Task: estimate the DFT (r2SCAN) result for Hf substituting for Y (8-fold site) in Y10Ga3As3 (P-62m) (5% Hf).
Answer: a-axis lattice constant 8.471 Å, cell parameter along the c axis 6.380 Å, average nearest-neighbor distance at the 8-coordinate dopant site 3.014 Å and change in average atomic volume -1.560 %

Task: estimate the DFT (r2SCAN) result for Sn5Ge4Si3 (P3m1).
Answer: a-axis lattice constant 4.215 Å and cell parameter along the c axis 21.05 Å